First-principles data

| Formula | Symmetry | Functional | Result |
|---|---|---|---|
| Zn₂BeSe₃ | I4̄m2 | PET-OMAD-S (machine-learned potential) | ΔE_f -0.70 eV atom⁻¹ |
| IrCu | P4/mmm | PBEsol | density of states within about 0.2 eV of the Fermi energy 1.517 states/eV per atom; shear modulus (VRH average) 81.36 GPa; Hill Young's modulus E_H 221.0 GPa; elastic constant C12 209.4 GPa; elastic constant C13 226.2 GPa; elastic constant C33 267.1 GPa |